Simulation summary

| crystal | case | theory | remark | oxygen-17 quadrupolar coupling C_Q [MHz] |
|---|---|---|---|---|
| non-crystalline In₂O₃ | O atom (bonded to 4 In; 2.70 Å from the defect) at interstitial H (charge +1; as a hydroxyl; nearest metals In at 2.6 Å, In at 2.6 Å, In at 2.6 Å, In at 2.7 Å and In at 2.8 Å) | HSE06 on r2SCAN geometries | such values missed their lab check; a learned potential made the glass | -3.80 |